Computed values

[r²SCAN+rVV10 with HSE06 band edges] trigonal Sc2C(01-11) contact to tetragonal BaS3(100) (remark: this method failed a lab check: a barrier's change between two metals on one substrate): electron barrier = 1.14 eV, hole barrier = 1.31 eV
[r²SCAN+rVV10 with HSE06 band edges] hexagonal Ti2AlN(0001) contact to cubic MgO(100) (remark: this method failed a lab check: a barrier's change between two metals on one substrate): electron barrier = 2.52 eV, hole barrier = 4.17 eV
[r²SCAN+rVV10 with HSE06 band edges] tetragonal Mo2N(101) contact to rhombohedral RbErO2(10-14) (remark: this method failed a lab check: a barrier's change between two metals on one substrate; 4f levels left out): electron barrier = 1.16 eV, hole barrier = 3.93 eV
[r²SCAN+rVV10 with HSE06 band edges] Im-3m V(110) on I-42d CuInSe2(110) (remark: this method failed a lab check: a barrier's change between two metals on one substrate): electron barrier = -0.468 eV, hole barrier = 1.21 eV
[r²SCAN+rVV10 with HSE06 band edges] Pm-3m LaSn3(110) on P213 ZrOS(110) (remark: this method failed a lab check: a barrier's change between two metals on one substrate): electron barrier = 0.536 eV, hole barrier = 2.95 eV
[r²SCAN+rVV10 with HSE06 band edges] cubic Al(100) contact to tetragonal KAlF4(001) (remark: this method failed a lab check: a barrier's change between two metals on one substrate): electron barrier = 5.71 eV, hole barrier = 3.99 eV
[r²SCAN+rVV10 with HSE06 band edges] cubic Na(100) contact to orthorhombic BiInO3(110), lattice match 2 (remark: this method failed a lab check: a barrier's change between two metals on one substrate): electron barrier = 1.53 eV, hole barrier = 2.31 eV
[r²SCAN+rVV10 with HSE06 band edges] Pa-3 PdSb2(100) on P212121 GeF2(011) (remark: this method failed a lab check: a barrier's change between two metals on one substrate): electron barrier = 2.76 eV, hole barrier = 2.39 eV
[r²SCAN+rVV10 with HSE06 band edges] cubic TmAu(100) contact to orthorhombic SrBi2Ta2O9(100) (remark: this method failed a lab check: a barrier's change between two metals on one substrate; 4f levels left out): electron barrier = 0.468 eV, hole barrier = 3.27 eV
[r²SCAN+rVV10 with HSE06 band edges] Fm-3m Al(110) on Pnma BaH2(001), fit 3 (remark: this method failed a lab check: a barrier's change between two metals on one substrate): electron barrier = 0.861 eV, hole barrier = 3.02 eV
[r²SCAN+rVV10 with HSE06 band edges] orthorhombic CuSe2(010) contact to tetragonal Cu2ZnGeS4(001) (remark: this method failed a lab check: a barrier's change between two metals on one substrate): electron barrier = 1.16 eV, hole barrier = 0.500 eV
[r²SCAN+rVV10 with HSE06 band edges] Bi(0001)/B2O3(01−11) interface: electron barrier = 2.75 eV
[r²SCAN+rVV10 with HSE06 band edges] ML WSSe (S side down)/PdBi2 (remark: this method failed a lab check: a barrier's change between two contacts, against spectra): electron barrier = 0.272 eV, hole barrier = 1.66 eV
[r²SCAN+rVV10 with HSE06 band edges] hexagonal La(0001) contact to hexagonal CuScO2(10-10) (remark: this method failed a lab check: a barrier's change between two metals on one substrate): electron barrier = 1.31 eV, hole barrier = 2.34 eV
[r²SCAN with HSE06 band edges] Dy on ZnSe(001) (remark: this method failed a lab check: a barrier's change between two contacts on one III–V crystal; this method failed a lab check: a barrier's change between two nitrides or other such compounds on Si or Ge; 4f levels left out): electron barrier = 0.329 eV, hole barrier = 1.96 eV
[r²SCAN+rVV10 with HSE06 band edges] cubic Pd(111) contact to trigonal Ba5Ta4O15(0001) (remark: this method failed a lab check: a barrier's change between two metals on one substrate): electron barrier = 0.775 eV, hole barrier = 3.57 eV